At the vdW-DF-cx level, CoPd4In in Cmmm shows a density of states within about 0.2 eV of the Fermi energy of 0.993 states/eV per atom, a spin polarisation in the vicinity of the Fermi level of -63.23 % and a largest atomic spin magnetic moment of 1.844 μB.